Within r²SCAN+rVV10 with HSE06 band edges, the Tl(0001)–monolayer WSe₂ interface (remark: this method failed a lab check: a barrier's change between two contacts, against spectra) is found to have an n-SBH of 0.397 eV and a p-SBH of 1.35 eV.
Within r²SCAN+rVV10 with HSE06 band edges, YPt₃(110) on top of YN(100) (remark: this method failed a lab check: a barrier's change between two metals on one substrate) is found to have an n-SBH of -0.0477 eV and a p-SBH of 1.11 eV.
Hf₃Ge₂(110) on top of NaBr(110) was studied in r²SCAN+rVV10 with HSE06 band edges (remark: this method failed a lab check: a barrier's change between two metals on one substrate), where its n-SBH equals 0.658 eV and its p-SBH equals 4.68 eV.
P-3m1 ZrTe2(0001) on P42/mnm TiO2(101) was studied in r²SCAN+rVV10 with HSE06 band edges (remark: this method failed a lab check: a barrier's change between two metals on one substrate), where its n-SBH equals 1.24 eV and its p-SBH equals 2.14 eV.